Simulation summary

polar o-HfO₂ with 12.5% of the cations replaced by Al and 3.12% of the O sites left vacant as compensation, ε_biax = 0%, (111) film, one Hf₂₈Al₄O₆₂ SQS, monodomain, axes: 1 long, 3 along P (P = 0 in fluorite)
functional: r2SCAN meta-GGA
remark: not checked against measurements; a more distorted form of the stress-free polar phase is lower
elastic constant C44: 85 GPa
elastic constant C55: 35 GPa
elastic constant C66: 91 GPa